First-principles data

Formula	Space group	System	Method	Result	experiment
chalcopyrite AgGaTe2	-	based on the r²SCAN-rVV10 crystal structure	r2SCAN+rVV10 with independent particles and G0W0's gap, where absorption reaches 1 per μm	theoretical optical band gap 1.55 eV	band gap = 1.31 eV (chalcopyrite, 300 K, direct)
BaMgF4	No. 36	-	HSEsol	formation energy from the elements -3.90 eV atom⁻¹	-